DFT results

Task: estimate the TPSS result for Sr2TiBiO6 (P4/mmm) (fixed Sr2TiTaO6 cell).
Answer: electronic DOS in a window of about ±0.2 eV centered on the Fermi energy 0.084 states/eV per atom

Q: What does LAK give for Au4SnBi (R3) (at 8 GPa)?
A: The electronic DOS in a window of about ±0.2 eV centered on the Fermi energy is 0.292 states/eV per atom.

Task: estimate the MEAM (force field) result for MnFe2Co2Ni7 (Pmmm) (biaxial ε∥ = -2%, (001) plane).
Answer: volume per atom 11.0 Å³ per atom

Task: estimate the DFT (PBEsol) result for ScIn2YN4 (P3m1) (biaxial ε∥ = +3%, (11-20) plane).
Answer: volume per atom 15.9 Å³ per atom

Q: What does LAK give for Ca2LaSiP (P4mm)?
A: The volume per atom is 33.5 Å³ per atom.

Task: estimate the DFT (r2SCAN) result for In2GaAlSe6 (R3) (uniaxial strain ε = +1% along [0001]).
Answer: strain energy per atom 0.714 meV atom⁻¹ and uniaxial stress (+ tensile, − compressive) 0.978 GPa

Task: estimate the DFT (PBEsol) result for wurtzite InN (P63mc) (biaxial ε∥ = +0.5%, (0001) plane).
Answer: strain energy per atom 0.493 meV atom⁻¹ and average in-plane stress (tensile positive) 1.250 GPa

Q: What does DFT (PBE) give for Nb5Al2C3 (R-3m) (biaxial ε∥ = +2.25%, (0001) plane)?
A: The electronic DOS in a window of about ±0.2 eV centered on the Fermi energy is 0.354 states/eV per atom.

Task: estimate the DFT (PBEsol) result for ZnSe2O5 (C2/c).
Answer: volume per atom 13.2 Å³ per atom

Q: What does PET-OMat-S (machine-learned potential) give for Pb2FeNbO6 (P4/mmm) (biaxial ε∥ = -0.75%, (100) plane)?
A: The volume per atom is 13.2 Å³ per atom.

Q: What does DFT (PBEsol) give for Sc5Al3N8 (R-3m) (uniaxial strain ε = -3% along [1-100])?
A: The strain energy per atom is 12.19 meV atom⁻¹ and the uniaxial stress (+ tensile, − compressive) is -12.92 GPa.

Task: estimate the SevenNet-0 (machine-learned potential) result for VSn3S7Te (R3m).
Answer: second-order elastic constant C44 13.95 GPa, Poisson's ratio (Voigt–Reuss–Hill average) 0.306, longitudinal wave velocity of the polycrystalline aggregate 3.407 km/s, isotropic aggregate VS 1.801 km/s and ΘD (elastic) 207.1 K